gaseous BaMe2, name: dimethylbarium by ωB97M-V without VV10//ωB97X-D3(BJ) (remark: not checked against measurements) => α_iso (static, electronic) 12.1 Å^3
gaseous S(OH)(OiPr), name: hydroxo(isopropoxo)sulfur by ωB97M-V without VV10//ωB97X-D3(BJ) (remark: not checked against measurements) => α_iso (static, electronic) 10.4 Å^3
gaseous AlMe, name: methylaluminium by ωB97M-V without VV10//ωB97X-D3(BJ) (remark: not checked against measurements) => α_iso (static, electronic) 9.04 Å^3
gaseous GeH3(NiPr2), name: (diisopropylamino)germane by ωB97M-V without VV10//ωB97X-D3(BJ) (remark: not checked against measurements) => α_iso (static, electronic) 17.0 Å^3
gaseous GeH2Et, name: ethyldihydridogermanium by ωB97M-V without VV10//ωB97X-D3(BJ) (remark: not checked against measurements) => α_iso (static, electronic) 9.30 Å^3
gaseous Se(vinyl), name: vinylselenium by ωB97M-V without VV10//ωB97X-D3(BJ) (remark: not checked against measurements) => α_iso (static, electronic) 8.27 Å^3
gaseous TiCl(NMe2)2, name: chlorobis(dimethylamido)titanium by ωB97M-V without VV10//ωB97X-D3(BJ) (remark: not checked against measurements) => α_iso (static, electronic) 18.6 Å^3
gaseous Mo(CO)6, name: hexacarbonylmolybdenum by ωB97M-V without VV10//ωB97X-D3(BJ) (remark: not checked against measurements) => α_iso (static, electronic) 21.0 Å^3
gaseous Cu(CO)3, name: tricarbonylcopper by ωB97M-V without VV10//ωB97X-D3(BJ) (remark: not checked against measurements) => α_iso (static, electronic) 15.9 Å^3
gaseous Ir(OH), name: hydroxoiridium by ωB97M-V without VV10//ωB97X-D3(BJ) (remark: not checked against measurements) => α_iso (static, electronic) 7.30 Å^3
gaseous AlCl(NiPr2), name: chloro(diisopropylamido)aluminium by ωB97M-V without VV10//ωB97X-D3(BJ) (remark: not checked against measurements) => α_iso (static, electronic) 19.3 Å^3
gaseous NbEtCl4, name: tetrachloro(ethyl)niobium by ωB97M-V without VV10//ωB97X-D3(BJ) (remark: not checked against measurements) => α_iso (static, electronic) 19.3 Å^3
gaseous FeCl, name: iron monochloride by ωB97M-V without VV10//ωB97X-D3(BJ) (remark: not checked against measurements; a ground state's spin is unsure) => α_iso (static, electronic) 8.48 Å^3
gaseous Si(OMe)3, name: trimethoxosilicon by ωB97M-V without VV10//ωB97X-D3(BJ) (remark: not checked against measurements) => α_iso (static, electronic) 12.0 Å^3
gaseous CFI3, name: fluorotriiodomethane by ωB97M-V without VV10//ωB97X-D3(BJ) (remark: not checked against measurements) => α_iso (static, electronic) 17.3 Å^3
gaseous AuBr3, name: gold tribromide by ωB97M-V without VV10//ωB97X-D3(BJ) (remark: not checked against measurements) => α_iso (static, electronic) 17.1 Å^3